Simulation summary

| crystal | symmetry | theory | result |
|---|---|---|---|
| rubidium tantalate (RbTaO₃) | R3m, no. 160 | PBEsol | net moment 0.00 μB/atom |
| BaAg₂Sn₂ | I4/mmm, no. 139 | PET-MAD, harmonic (on a structure that the potential relaxed and DFT didn't) | lowest optical phonon at Γ (negative if imaginary) by a learned potential 5 cm⁻¹; highest phonon at Γ without the LO shift by a learned potential 155 cm⁻¹; lowest phonon among the waves that double the cell (negative if imaginary) by a learned potential 3 cm⁻¹; most imaginary phonon (negative, or 0 if there is none) by a learned potential -11 cm⁻¹; top of the phonon spectrum by a learned potential 163 cm⁻¹ |